First-principles data

compound	space group	system	theory	remark	net spin magnetic moment per cell [μ_B]	maximum spin magnetic moment on a single atom [μ_B]
triclinic MnI₄	P1̄, no. 2	neutral I-site vacancy (1-fold site), 30 atoms/cell	r²SCAN+rVV10	-	19	3.967
rhombohedral Ba₃NiO₄	R3̄c, no. 167	O-site H (next to 1 Ni), 1 out of 16	PBEsol+U	-	7	1.472
YTiSi2O7	C2	H substituting for O (site 2 of 4), 4.76% H	DFT (PBEsol)	-	4	0.997
FeB4O7	Cmcm	Cu substituting for Fe, 1 in 4	DFT (r2SCAN)	-	13	3.608
rhombohedral Al₃B₂P₅	R3m, no. 160	neutral B interstitial, 30 atoms/cell	DFT (r2SCAN)	doubtful: the moment doesn't fit the electron count, so bands are partly filled on this k-mesh	0.627	0.101
zinc monoxide	-	Zn-site Co, 1 out of 24	DFT (PBEsol)	-	3.074	2.413
monoclinic ordered W₀.₂₅Mo₀.₇₅S₀.₂₅Se₁.₇₅	Pm, no. 6	Mo-site Sb (site 1 of 3), 1 out of 12	DFT (r2SCAN)	-	0.911	0.246
trigonal ordered In₀.₁₂₅Ga₀.₈₇₅Te₀.₁₂₅Se₀.₈₇₅	P3m1, no. 156	Se-site Cl (site 3 of 7), 1 out of 21	N12	doubtful	0.217	0.016